Calculations on Ag₂CdSiS₄ (I4̄2m) with r2SCAN meta-GGA yield an electron mass (in the ab plane) of 0.21 m_e and an electron mass (along c) of 0.27 m_e.
With r2SCAN meta-GGA, we obtain for Pt₉Zn₂Sb (P4/mmm) a unscreened plasma energy of free electrons of 3.80 eV, a least unscreened plasma energy over polarisations of 2.82 eV, a lowest plasmon of 22.96 eV, a sunlight absorbed by an opaque piece of 38 %, a daylight through a 10 nm film of 12 % and a width of hyperbolic range of 0.00 eV.
Calculations on ScZrMnSi₂ (C2/m) with r2SCAN meta-GGA yield a mean spins with what they induce (Mn) of 2.85 μB.
Calculations on LiAgHgI₄ (I4̄) with r²SCAN+rVV10 yield a nearest neighbours (Li–I) of 2.75 Å, a nearest neighbours (Ag–I) of 2.82 Å and a nearest neighbours (Hg–I) of 2.83 Å.
With r²SCAN+rVV10, we obtain for Ba₂AuSb₃ (Fmmm) a formation energy of -0.9 eV per atom.
Calculations on RaHf(AsO4)2 (C2/m) with r²SCAN shifted to the HSE06 gap yield a refractive index at long wavelengths of 1.72, an electronic permittivity of 2.96, a refractive index at 589 nm of 1.74, a birefringence at long wavelengths of 0.039, a birefringence at 589 nm of 0.040 and a Abbe number of 53.
With r2SCAN meta-GGA, we obtain for SrBiIn₂O₆ (R3) a mean Bader charge (Sr) of 1.63 e, a mean Bader charge (Bi) of 2.12 e, a mean Bader charge (In) of 1.94 e and a mean Bader charge (O) of -1.27 e.
With r²SCAN+U, we obtain for AlVWO6 (P-31c) a bulk modulus of 205 GPa.
Calculations on BaMnAgP (P4/nmm) with r2SCAN meta-GGA yield a nearest neighbours (Mn–P) of 2.44 Å, a nearest neighbours (Ag–Ag) of 2.83 Å and a nearest neighbours (Ba–P) of 3.31 Å.
Calculations on La₂Rh₄InGa₃ (P4̄m2) with r2SCAN meta-GGA yield a states at the Fermi level of 0.42 per eV per atom.
With r2SCAN meta-GGA, we obtain for Pd₁₂Cu₃In (P4/mmm) a volume of 15 Å³ per atom.
Calculations on Tl₂MgVCl₆ (P2₁/c) with r²SCAN+U yield a volume of 25 Å³ per atom.